We ran DFT (r2SCAN) on cleavage along a (10-10) plane decorated with N interstitials in AlN (space group P6<sub>3</sub>mc) (hexagonal wurtzite, 1.62 nitrogen atoms per square nanometer, equivalent to 1 in 4 planar primitive cells, uncharged cell, parted where the atomic planes lie 1.79 Å apart, aluminum and nitrogen topmost on both new surfaces) (remark: not checked against measurements; may depend on the slab's thickness) and found that its change in relaxed cleavage energy per nitrogen atom (energy of segregation from the crystal to the cleaved surface, negative means embrittlement) is -2.33 eV, its change in relaxed work of separation ΔW<sub>sep</sub>/W<sub>sep</sub>,0 relative to the pure crystal is -12.5 % and its energy per unit cross-sectional area to cleave into two relaxed surfaces is 4.24 J/m².